Simulation summary

We ran MGGAC on a (0001) surface slab of Au4Nb (parent-cubic {111} orientation, thickness of about 12 Å, with replacement of the outermost gold by nickel) and found that its N(E) within ~0.2 eV of EF is 0.893 states/eV per atom, its spin polarisation near the Fermi level is -42.12 % and its highest spin moment of any atom is 1.023 μ_B.